compound, case, functional, density of states within about 0.2 eV of the Fermi level [states/eV per atom]
Si2Zr3, "slab cut parallel to the (100) plane, slab thickness of about 11 Å", DFT (LDA), 0.987